First-principles data

compound; case; theory; remark; segregation energy from its most stable form, which pushes one Co off its site into an interstice, in bulk CoSi2 (negative if bound) (most stable site) [eV]
N interstitial at the coincidence-lattice interface between Si-terminated CoSi2(111) and Ru(0001); 0.86 nm² of interface per solute atom, supercell with 7:13 surface cells, rotation angle 5.2°, in-plane strains in Ru of 2% and 2%; RPBE; "not checked against measurements; an idealized interface, with no sites tried inside the Ru; it has slipped into the other material's first layer"; -0.64